RhIrB2 [P-6m2] by r2SCAN => shear modulus 120 GPa, elastic modulus (E) 319 GPa
SnAu2CdS4 [Pmma, no. 51] by r2SCAN => shear modulus 16 GPa, elastic modulus (E) 44 GPa